DFT results

Q: What does r2SCAN+rVV10 give for CaPb(BO3)2(10-14) (R-3)?
A: The semi-local DFT ionization potential (IP) is 7.22 eV and the electron affinity (semilocal DFT) is 4.37 eV.

Task: estimate the r2SCAN+rVV10 result for CuAlSeS(010) (Pmc21).
Answer: semi-local DFT ionization potential (IP) 5.06 eV and electron affinity (semilocal DFT) 3.22 eV

Task: estimate the r2SCAN+rVV10 result for the (111) surface of half-Heusler HfCoSb (F-43m).
Answer: semi-local DFT ionization potential (IP) 4.67 eV and electron affinity (semilocal DFT) 3.37 eV

Q: What does r2SCAN+rVV10 give for PtS6Cl2(100) (P21/c)?
A: The semi-local DFT ionization potential (IP) is 6.59 eV and the electron affinity (semilocal DFT) is 4.68 eV.

Task: estimate the r2SCAN+rVV10 result for the (110) surface of InSbO4 (P-421m) (against: Si).
Answer: semi-local DFT ionization potential (IP) 8.06 eV and electron affinity (semilocal DFT) 6.53 eV

Q: What does DFT (r2SCAN) give for Ca2PbBi2O9(0001) (R-3)?
A: The semi-local DFT ionization potential (IP) is 7.66 eV and the electron affinity (semilocal DFT) is 6.07 eV.

Task: estimate the r2SCAN+rVV10 result for Al3AsTe3(001) (Cm).
Answer: semi-local DFT ionization potential (IP) 5.04 eV and electron affinity (semilocal DFT) 4.21 eV

Task: estimate the r2SCAN+rVV10 result for Rb2LiBi(100) (Cmcm).
Answer: semi-local DFT ionization potential (IP) 2.43 eV and electron affinity (semilocal DFT) 1.66 eV